Computed values

BEEF-vdW on rev-vdW-DF2 geometries gives an ordered monolayer of the carboxylic acid C3H6O2 (R-COOH → RCOO* + ½ H2, R = ethyl) on unmodified copper (100) (4.51 molecules/nm², 2 per cell) (remark: this kind of calculation missed its lab check; such changes were mostly too negative) a WF shift vs. uncoated substrate of -0.66 eV.

r2SCAN meta-GGA gives substitutional nickel on the gallium site in As1 Ga1 (net magnetization 3 μB (q = 0), 2 μB (q = -1)) (remark: such values missed their lab check) a ΔE_rel at q = 0, initial geometry q = -1 of 0.12 eV, a Huang–Rhys factor on the q = 0 potential energy surface, starting from the q = -1 structure of 8.4, an effective harmonic phonon energy of the q = 0 potential energy curve in the 0/-1 configuration coordinate diagram of 13 meV, a ΔE_rel at q = -1, initial geometry q = 0 of 0.12 eV, a Huang–Rhys factor on the q = -1 potential energy surface, starting from the q = 0 structure of 8.6 and an effective harmonic phonon energy of the q = -1 potential energy curve in the 0/-1 configuration coordinate diagram of 13 meV.